Calculated properties

SnHfSiO6 (P2) by RPBE (remark: doubtful: the cell and its end members may not have kept one structure) → mixing enthalpy with respect to C222 SnSi2O6 and C222 SnHf2O6 -5.583 meV per atom